Computed values

| Formula | Symmetry | Functional | Remark | m_e* [m_e] |
|---|---|---|---|---|
| CdTiSeO6 | P312 | mTASK | - | 0.57 |
| ZnHfN2 | R-3m | TASK | - | 0.55 |
| RbCsSc2Se4 | P-6m2 | mTASK | - | 0.83 |
| Cs2Ag3H5 | C2/m | optB86b-vdW | - | 0.90 |
| MgSTe₃Zn₃ | R3m | PBEsol+U+SOC | - | 0.12 |
| F₄LaLu₃Se₄ | Imm2 | rev-vdW-DF2 | doubtful | 2.11 |
| Ga₃GdO₆ | R3 | DFT-HSE06 | - | 0.30 |
| Ba₄Po₃Te | Pm3̄m | DFT-r2SCAN | - | 0.37 |
| CaCsP | P6̄2m | TASK | - | 0.34 |
| BeCd₂STe₂ | I4̄m2 | DFT (LDA) | - | 0.13 |
| As3PS6 | Pm | vdW-DF3-opt2 | - | 0.28 |
| K₂NaNbSe₄ | I4̄2m | MS1 | - | 0.90 |
| Ga₄SSn₂Te | I4̄ | TM | doubtful: the gap is so narrow that the bands may be inverted | 0.03 |
| C₂MgN₂S₂ | P2₁/c | PBEsol+D3(BJ)+U | - | 1.20 |
| Na2Ag2TiS4 | C222 | DFT-PBEsol | - | 0.60 |
| Al₄GaInP₆ | P3m1 | HLE17 | - | 0.22 |
| Mg2La2CuAgP4 | Cm | DFT-PBEsol | doubtful | 0.46 |
| I₆Pb₂Zn | P3̄1m | r2SCAN+D3(BJ) | - | 0.69 |
| Cd₃ClI₂Sb | Pm | HSE12s | - | 0.20 |
| CdNaRbS₄Sn | I4̄ | DFT (LDA) | - | 0.26 |
| Cs₂H₄Sr | I4/mmm | DFT-PBEsol | - | 0.68 |
| BrIO₂Sc₂ | P4mm | MS1 | - | 2.48 |
| AgTlGeBr6 | P312 | DFT-HSE06 | - | 0.98 |
| Ag₄La₃Te₈Y | P1 | DFT-PBEsol | - | 0.55 |
| SSe₂TeZn₄ | P4̄m2 | DFT-r2SCAN | - | 0.13 |
| AuCa₂P | R3m | TASK | - | 0.51 |
| HI₂La | P6₃/mmc | r2SCAN+D3(BJ) | - | 1.25 |
| MgCd3HgTe5 | R3m | DFT-r2SCAN | - | 0.08 |
| Cd₃MgS₂Te₂ | Pm | DFT-r2SCAN | - | 0.15 |
| B₂Ga₂InP₅ | R3m | DFT-r2SCAN | doubtful | 0.32 |
| I₆NaRbTe | P312 | PBEsol+D4 | - | 0.85 |
| BiLaRb₂S₃Te | Pm | DFT-PBEsol | doubtful | 0.33 |